First-principles data

According to r²SCAN, indium at the Σ17 (410)[001] symmetric tilt boundary in face-centered cubic copper (one solute atom per 0.79 nm²) (remark: not checked against measurements) has a surface segregation energy from a substitutional site in bulk Cu, solute at its most stable site on either fracture surface (negative if bound) of -1.34 eV.